First-principles data

(110) ZrCd surface in P4/nmm, 8.7 Å film
functional: r2SCAN meta-GGA
mean nearest-neighbour distance: 3.023 Å
extent of the slab's atomic coordinates along the surface normal: 6.510 Å
separation of the closest pair of atoms: 3.010 Å

Ti5Ru8Al3 in P2/m
functional: optB88-vdW
N(E) within ~0.4 eV of EF: 0.444 states/eV per atom

MoRuAl4 in Cmmm, (010) surface, 16.9 Å film
functional: r2SCAN meta-GGA
electron work function: 3.84 eV

rhombohedral La2CoMnO6
functional: r2SCAN meta-GGA
lattice parameter a: 5.520 Å
lattice constant c: 13.19 Å
ρ_calc: 6.980 g cm⁻³
mean nearest-neighbour distance: 2.024 Å
separation of the closest pair of atoms: 1.905 Å

In2Ga2STe3 in R3m, (11-20) surface, 4.1 Å film
functional: HISS
calculated minimum direct band gap: 1.216 eV

Hf3Pt2NiAl3 in P-62m
functional: HSEsol
N(E) within ~0.2 eV of EF: 0.190 states/eV per atom

(110) Fe5Pt4Pd surface in P4/mmm, 3.8 Å film
functional: HSE06 hybrid DFT
remark: doubtful: the cells may be in different spin or electronic states, so their differences needn't come from the stated change
net spin moment: 1.89 μB per atom

hexagonal Ti5Si3, lutetium-on-titanium substitution (Lu_Ti) (8-fold site), 1 in 20
functional: mBEEF
N(E) within ~0.4 eV of EF: 0.659 states/eV per atom

Rb3LuF6 in C2/m
functional: PET-MAD-S 1.6 (machine-learned potential)
remark: without LO-TO splitting
highest optical phonon frequency at Γ: 472 1/cm

WP2 in C2/m, neutral P interstitial, 36-atom cell
functional: r2SCAN meta-GGA
maximum host-atom displacement: 0.924 Å

Ca4Ag3AuPb8 in I-42m
functional: GGA-PBEsol
E_form: -0.33 eV per atom

Zr3Si3N8 in R3
functional: r2SCAN meta-GGA
lattice parameter a: 9.242 Å
lattice constant c: 6.717 Å